Simulation summary

OH-terminated amorphous SiO$_{2}$ (4.1 OH nm⁻²), reaction C3H9Si* + NH3 → C3H11NSi + H* at a full inhibitor layer of (dimethylamino)trimethylsilane (bound by SiMe3(NMe2) + H* → SiC3H9* + C2H7N; 2.8 per nm²), lateral cell area 1.45 nm², under 10 Pa of gas; transition-state theory on r2SCAN+rVV10 (remark: this method missed its lab check on layers' densities and losses; one patch of a glass that a learned potential made; the slab has a lower form); base-10 logarithm of the product desorption rate constant in s⁻¹ at 250 °C: 11.1; lg of the reactive collision probability at the surface at 250 °C: -14.0
NH$_{2}$/NH-terminated amorphous Si$_{3}$N$_{4}$ (4.3 NH$_{2}$/nm², 4.3 NH/nm²), reaction C2F3O2* + H2 → CF3COOH + H* at a full inhibitor layer of CF3COOH (bound by CF3COOH + NH2* → C2O2F3* + NH3; 3.4 per nm²), lateral cell area 1.16 nm², under 10 Pa of gas; transition-state theory on r2SCAN+rVV10 (remark: this method missed its lab check on layers' densities and losses; its edge-sharing tetrahedra may be unusually reactive; one patch of a glass that a learned potential made; the slab has a lower form); base-10 logarithm of the product desorption rate constant in s⁻¹ at 250 °C: 9.3; lg of the reactive collision probability at the surface at 250 °C: -21.6